Task: estimate the GGA-PBEsol result for orthorhombic ZnAgSr (space group Imm2).
Answer: isotropic aggregate VP 3.359 km s⁻¹, vt (polycrystal) 1.716 km s⁻¹ and Debye temperature derived from elastic moduli 199.5 K

Q: What does GGA-PBEsol give for V3Re2WP6 (space group P-31m)?
A: The isotropic aggregate VP is 6.791 km s⁻¹, the vt (polycrystal) is 4.020 km s⁻¹ and the Debye temperature derived from elastic moduli is 559.1 K.

Task: estimate the GGA-PBEsol result for triclinic WFeMo₈ (space group P-1) (remark: not the ground state).
Answer: isotropic aggregate VP 6.213 km s⁻¹, vt (polycrystal) 3.275 km s⁻¹ and Debye temperature derived from elastic moduli 441.9 K

Task: estimate the PET-OMat-S+D3(BJ) (machine-learned potential) result for half-Heusler TiCoAs (space group F-43m).
Answer: isotropic aggregate VP 6.449 km s⁻¹, vt (polycrystal) 3.577 km s⁻¹ and Debye temperature derived from elastic moduli 490.2 K

Task: estimate the PET-OMat-S (machine-learned potential) result for cubic CuMoV₂ (space group Fm-3m).
Answer: isotropic aggregate VP 5.467 km s⁻¹, vt (polycrystal) 2.438 km s⁻¹ and Debye temperature derived from elastic moduli 342.1 K

Task: estimate the GGA-PBEsol result for orthorhombic CuIr₂Y₂ (space group Immm).
Answer: isotropic aggregate VP 4.211 km s⁻¹, vt (polycrystal) 1.978 km s⁻¹ and Debye temperature derived from elastic moduli 248.2 K

Q: What does r²SCAN give for orthorhombic ordered AlP₀.₂₅As₀.₅Sb₀.₂₅ (space group Pmm2)?
A: The isotropic aggregate VP is 6.025 km s⁻¹, the vt (polycrystal) is 3.459 km s⁻¹ and the Debye temperature derived from elastic moduli is 398.0 K.

Task: estimate the PET-OMAD-S (machine-learned potential) result for cubic BiAuCa₂ (space group Fm-3m).
Answer: isotropic aggregate VP 3.188 km s⁻¹, vt (polycrystal) 1.778 km s⁻¹ and Debye temperature derived from elastic moduli 198.5 K

Q: What does LDA give for hcp strontium (space group P6₃/mmc)?
A: The isotropic aggregate VP is 2.682 km s⁻¹, the vt (polycrystal) is 1.436 km s⁻¹ and the Debye temperature derived from elastic moduli is 130.7 K.
Measurements on Sr (Fm-3m) find a transverse speed of sound of 1520 m/s and a Debye temperature of 147 K (low temperature). Measurements on Sr (fcc, Fm-3m) find a longitudinal speed of sound of 2760 m/s (298 K).

Task: estimate the HSE06 result for monoclinic La₃AsPSe (space group C2/c).
Answer: isotropic aggregate VP 4.805 km s⁻¹, vt (polycrystal) 2.798 km s⁻¹ and Debye temperature derived from elastic moduli 303.1 K

Task: estimate the GGA-PBEsol result for tetragonal PdCaSr₂Ba (space group P4/mmm).
Answer: isotropic aggregate VP 3.167 km s⁻¹, vt (polycrystal) 1.753 km s⁻¹ and Debye temperature derived from elastic moduli 167.8 K

Q: What does HSE06 give for cubic AgLaSrGe (space group F-43m)?
A: The isotropic aggregate VP is 3.713 km s⁻¹, the vt (polycrystal) is 2.092 km s⁻¹ and the Debye temperature derived from elastic moduli is 228.5 K.

Q: What does GGA-PBEsol give for triclinic PbSnCd₂Ge₂P₂As₂ (space group P1)?
A: The isotropic aggregate VP is 3.678 km s⁻¹, the vt (polycrystal) is 1.907 km s⁻¹ and the Debye temperature derived from elastic moduli is 220.7 K.

Q: What does HSE06 give for cubic InMg₂Sr (space group F-43m)?
A: The isotropic aggregate VP is 3.822 km s⁻¹, the vt (polycrystal) is 2.165 km s⁻¹ and the Debye temperature derived from elastic moduli is 237.9 K.

Q: What does r²SCAN give for monoclinic PtPd₃Ba₄Te₄ (space group C2)?
A: The isotropic aggregate VP is 3.504 km s⁻¹, the vt (polycrystal) is 1.822 km s⁻¹ and the Debye temperature derived from elastic moduli is 196.5 K.

Task: estimate the SevenNet-0 (machine-learned potential) result for cubic indium phosphate (InPO₄) (space group F-43m).
Answer: isotropic aggregate VP 6.416 km s⁻¹, vt (polycrystal) 2.305 km s⁻¹ and Debye temperature derived from elastic moduli 274.5 K